DFT results

MgEr/SiGe(110) Schottky junction by r2SCAN with HSE06 band edges (remark: this method failed its lab check; 4f levels left out) → electron barrier height 0.47 eV, hole barrier height 0.56 eV